Calculations on the (0001) facet of GaAlO3 (R-3) (4.5 Å thick film) with PBE yield a surface energy per unit area of 0.98 J m-2. With PBEsol, we obtain for the (110) facet of chalcopyrite MgSiN2 (9.8 Å thick film) (remark: doubtful: it includes the strain energy of another functional's geometry) a surface energy per unit area of 2.18 J m-2. Calculations on the (100) facet of TiVO4 (I-4m2) (7.5 Å thick film) with PBEsol yield a surface energy per unit area of 0.57 J m-2. Calculations on the (100) facet of PdAuCu2Sn2 (I4mm) (4.0 Å thick film) with PBE yield a surface energy per unit area of 0.84 J m-2. Calculations on the (11-20) surface of AuAlTe2 (P3m1) (4.4 Å film) with PET-OMat-S (machine-learned potential) yield a surface energy per unit area of -0.01 J m-2. With PBE, we obtain for the (001) facet of cubic RbBH4 (F-43m) (10.4 Å thick film) a surface energy per unit area of 0.09 J m-2. Calculations on the (100) facet of IrSbTe (Pca21) (12.8 Å thick film) with MACE-MPA-0 (machine-learned potential) yield a surface energy per unit area of 0.83 J m-2. With PW91, we obtain for the (110) facet of B3 AlP (17.4 Å thick film) (remark: doubtful: it includes the strain energy of another functional's geometry) a surface energy per unit area of 0.95 J m-2. Calculations on the (11-20) facet of Sn2GeSTe2 (P3m1) (6.3 Å thick film) with r2SCAN (remark: doubtful: it includes the strain energy of another functional's geometry) yield a surface energy per unit area of 0.31 J m-2. Calculations on the (100) facet of In2AlAs3 (I-4m2) (8.4 Å thick film) with PET-OMat-S (machine-learned potential) yield a surface energy per unit area of 0.51 J m-2. Calculations on the (001) facet of α-cristobalite-like CO2 (9.9 Å thick film) with r2SCAN yield a surface energy per unit area of -0.51 J m-2. With LDA+U, we obtain for the (110) facet of MgV2O6 (C2/m) (9.8 Å thick film) (remark: doubtful: it includes the strain energy of another functional's geometry) a surface energy per unit area of 0.86 J m-2. Calculations on the (11-20) facet of ordered In0.5Ga0.5P (R-3m) (7.5 Å thick film) with PBEsol yield a surface energy per unit area of 0.64 J m-2. Calculations on the (111) facet of L12 HfAl3 (Pm-3m) (11.7 Å thick film) with PBEsol yield a surface energy per unit area of 1.17 J m-2. With r2SCAN, we obtain for the (010) facet of monoclinic ZrO2 (P21/c) (7.8 Å thick film) a surface energy per unit area of 2.59 J m-2. When ZrO2 (monoclinic, P21/c) is measured, the mean surface energy is 3.4 J/m² (surface enthalpy, anhydrous surface, averaged over facets, calorimetry on nanoparticles). With PET-MAD-S 1.6 (machine-learned potential), we obtain for the (010) surface of příbramite (CuSbSe2) (Pnma) (4.0 Å film) a surface energy per unit area of 0.20 J m-2.